monoclinic (P21/c) HfO$_{2}$ where La and Ti occupy 12.5% and 6.25% of the cation sites and compensating vacancies occupy 3.12% of the O sites, stress-free, one quasi-random Hf26La4Ti2O62 cell by r2SCAN+rVV10 (remark: not checked against measurements) => shortest edge length of the pseudo-cubic unit cell 5.143 angstrom, intermediate pseudocubic lattice parameter 5.200 angstrom, long-axis lattice parameter of the pseudocubic cell 5.324 angstrom
amorphous InGaZnO4 of low density (5.24 g/cm³), Zn atom (with a share of the trapped electrons; neighbours O at 1.89 and 1.95 Å; nearest metal Zn at 2.56 Å; 1.77 Å from the defect) at an O vacancy holding one H (charge -1; as H on metal; the missing O was bonded to 1 In and 2 Zn; nearest metals In at 1.7 Å, Zn at 1.8 Å, Zn at 1.9 Å, Zn at 2.5 Å and Zn at 3.2 Å) by HSE06 ΔSCF on r2SCAN geometries (remark: not checked against measurements; a learned potential made the glass; metals trap two of the electrons, and in HSE06 such forms are almost never as stable as charge +1; without the cell's charged background, about 0.2 eV higher per unit of positive charge) => Zn 2p core-level binding energy shift relative to the Zn average in the defect-free film 0.11 eV
β-Si3N4(0001) with 6.0 OH and 6.0 NH per nm², carrying the product of O-H* + MoO2(acac)2 → O-MoO2(acac)* + Hacac, reaction MoO2(acac)* + H2 → MoHO(OH)(acac)*, 1.50 nm² cell, gas at 10 Pa by transition-state theory on optB88-vdW//r2SCAN+rVV10 (remark: not checked against measurements; the product can fall back, so it assumes a further step that takes 1 s; the slab has a lower form; with estimated vibrations) => log₁₀ of the net reaction rate per surface site (s⁻¹) at 150 °C, side reactions ignored -17.5, log₁₀ of the net reaction rate per surface site (s⁻¹) at 250 °C, side reactions ignored -16.4, log₁₀ of the net reaction rate per surface site (s⁻¹) at 350 °C, side reactions ignored -15.6, log₁₀ of the net reaction rate per surface site (s⁻¹) at 450 °C, side reactions ignored -15.1
the gas-phase dissociation MoO2(NMe2) → MoO(NMe2) + O by r2SCAN-D4//ωB97X-D3(BJ) (remark: not checked against measurements) => 0 K bond dissociation energy 6.83 eV
bare (0001) surface of α-Al$_{2}$O$_{3}$, ordered monolayer of the alcohol C12H26O (R-OH → RO* + H*, R = dodecyl, H* on a surface anion), 5.11 molecules per nm², 1 per cell by rev-vdW-DF2 (remark: this kind of calculation missed its lab check; such changes were mostly too negative) => coating-induced work function change Δφ from the vacuum level shift under flat-band conditions 1.28 eV
wurtzite-structure Al$_{0.67}$Sc$_{0.33}$N with 8.33% of its cation sites occupied by Ga, (0001) film at -3% biaxial strain, one quasi-random Al28Sc16Ga4N48 cell, uniform polarization reversal through the layered hexagonal structure by r2SCAN+rVV10 (remark: not checked against measurements) => polarisation switching barrier 479.5 meV per formula unit, ΔE(reversed − initial), same dopant site occupancy 1.4 meV per formula unit
adsorbate-free Rh(111), surface Rh atom (bonded to 9 Rh, and to O of the adsorbate; 0.1 Å above the adsorbate-free surface's top heavy atom; one of 2 alike) beside the adsorbed product of the step MoO2Cl2 → MoO2Cl* + Cl*, coverage 1.01 per nm² by r2SCAN ΔSCF on r2SCAN+rVV10 geometries (remark: its lab check passed, but had no case like this; the product may have lower forms) => Rh 3d5/2 XPS peak position on a Fermi-referenced binding-energy scale calibrated with one measured line 307.08 eV, Rh 3d5/2 CLS relative to the substrate component -0.14 eV, Rh 3d5/2 CLS in the initial-state approximation, relative to the substrate peak -0.21 eV, Rh 3d5/2 final-state shift vs. the substrate line 0.07 eV
bare Ru(0001), reaction HfCp(NMe2)3 → Hf(C5H5)(NMe2)2* + NMe2* (HfCp(NMe2)3 = (cyclopentadienyl)tris(dimethylamido)hafnium) at a full inhibitor layer of benzenethiol (bound by PhSH → C6H5* + S* + ½ H2; 1.9 per nm²), 1.57 nm² cell, gas at 10 Pa by transition-state theory on r2SCAN+rVV10 (remark: not checked against measurements; from a constrained structure, not a true saddle; the inhibitors move aside, over an unknown barrier; with estimated vibrations) => log10 of the attempt frequency for reaction from the adsorbed state in s⁻¹ at 250 °C 8.4, log10 of the rate constant from the adsorbed state in s⁻¹ at 250 °C -8.9
pristine TiC(100), reaction H2 → H* + H*, 1.21 nm² cell by r2SCAN+rVV10 => transition-state Bader charge of the reacting Ti atom 1.79 e, transition-state Bader charge of the reacting C atom -1.64 e
Si$_{2}$Cl$_{6}$ adsorbed on the (110) facet of Mo$_{3}$Si with Si as the terminating layer by rev-vdW-DF2 (remark: this method missed its lab check on binding energies) => adsorption free energy in the harmonic approximation at 200 °C and 10 Pa 0.68 eV, adsorption free energy in the harmonic approximation at 300 °C and 10 Pa 0.94 eV, adsorption free energy in the harmonic approximation at 400 °C and 10 Pa 1.20 eV
P in place of one Ni atom 3.8 Å below the Ni-terminated δ-Ni2Si(100) surface, axes b < a < c, P relaxes off the site by rev-vdW-DF2 (remark: this method missed its lab check on pure metals; the clean slab may be magnetic) => incorporation energy of P in place of Ni (P supplied by gaseous PH$_{3}$ minus 3/2 H$_{2}$, removed atom added to the ferromagnetic Ni crystal) 0.53 eV
V_O–H complex near the a-HfO$_{2}$/a-InGa$_{3}$Zn$_{2}$O$_{8}$ interface, 2.5 Å into the amorphous InGa3Zn2O8 from interface 1 by HSE06 (remark: one site in one model; the passivant doesn't stay bonded at the defect; not checked against measurements) => binding energy E$_{b}$ referenced to an isolated H atom, positive for a bound state, with the defect charge unchanged at +1 3.09 eV